Calculated properties

Compound & Symmetry & Theory & Magnetization M [μB/atom] \\
\hline
ZrTl2 & P4/mmm, tetragonal & r2SCAN meta-GGA & 0.00 \\